DFT results

Task: estimate the DFT-PBEsol result for Cd2BeMgTe4 in P3m1 (remark: doubtful).
Answer: mean electronic dielectric constant ε_∞ 7.479 and n_∞ (orientational average) 2.735

Task: estimate the DFT (LDA) result for K2NiF4-type Ca2SiO4 in I4/mmm (at 16 GPa).
Answer: computed direct band gap 4.991 eV

Q: What does rVV10 give for PdPtIr2 in P4/mmm (on the lattice of Ir2PtNi)?
A: The DOS near E_F (about ±0.2 eV) is 1.140 states/eV per atom and the average Fermi velocity is 4.073 10⁵ m/s.

Q: What does DFT-PBEsol give for Ni3Ru7 in C2/m?
A: The lowest optical-branch frequency at the BZ center (negative for an imaginary mode) is 106.5 1/cm.

Q: What does DFT-r2SCAN give for TiTaCo4Ir2 in Pmm2 (remark: doubtful)?
A: The formation energy is -0.35 eV/atom.

Task: estimate the SevenNet-l3i5 (machine-learned potential) result for Ag2AsOF5 in Imm2 (-1% biaxial strain in the (001) plane).
Answer: energy relative to the unstrained structure 0.741 meV atom⁻¹ and average in-plane stress (tensile positive) -0.651 GPa

Task: estimate the DFT-PBEsol result for NiTi4Hf2Sb in Pm (+1.6% biaxial strain in the (100) plane).
Answer: volume per atom 17.4 Å^3/atom

Q: What does PBEsol+D3(BJ) give for CaBaP in P4/nmm?
A: The volume per atom is 27.1 Å^3/atom.

Task: estimate the DFT-PBEsol result for ZrCu2BeS4 in P1.
Answer: m_e* 0.99 mₑ

Q: What does DFT-r2SCAN give for Ir3Sc4 in R-3m (+1% uniaxial strain along [11-20], other dimensions held)?
A: The mean distance to the closest neighbouring atom is 2.750 Å, the d_min(Ir–first shell) is 2.740 Å and the maximum distance from Ir to its first-shell neighbors is 2.806 Å.

Task: estimate the DFT-PBEsol result for Co2Pd2Fe in I4mm (remark: without LO-TO splitting).
Answer: highest-frequency Γ mode without LO–TO splitting 265 1/cm

Q: What does MN15-L give for MoFeY2CSi2 in Cm?
A: The computed electronic band gap is 0.00 eV.